{"compound": "(110)-oriented VWSn surface", "space_group": "I4/mmm", "system": "4.5 Å film", "method": "HISS", "remark": "doubtful", "work function [eV]": 4.63}
{"compound": "Y3Pd", "space_group": "Pnma", "system": "(100) surface, 3.5 Å film", "method": "DFT-LDA", "work function [eV]": 2.04}
{"compound": "NbMo2Se4Te2", "system": "Cr substituting for Mo (next to 6 Se) in a sheet, 1 in 6", "method": "AM05", "remark": "doubtful: the cells may differ in a second way, such as a distortion that only some of them made, so their differences needn't come from the stated change", "work function [eV]": 5.19}
{"compound": "(100)-oriented AgCu3 surface", "space_group": "P4/nmm", "system": "6.8 Å film", "method": "SG4", "work function [eV]": 4.18}
{"compound": "Cu5Al", "system": "slab cut parallel to the (10-10) plane, about 8 Å thick ({11-20} on the underlying hexagonal axes), with Co for the outermost Cu", "method": "HSE06 hybrid DFT", "remark": "doubtful", "work function [eV]": 4.36}
{"compound": "(110)-oriented ordered Hf0.2Zr0.8C surface", "space_group": "I4/mmm", "system": "4.7 Å film", "method": "r2SCAN+SOC", "work function [eV]": 2.98}
{"compound": "(100)-oriented La3Cu2Zn7 surface", "space_group": "C2/m", "system": "13.2 Å film", "method": "r2SCAN+SOC", "work function [eV]": 3.13}
{"compound": "LaY2Ni4Zn2", "space_group": "C2/m", "system": "(010) surface, 4.1 Å film", "method": "HSE06 hybrid DFT", "work function [eV]": 2.63}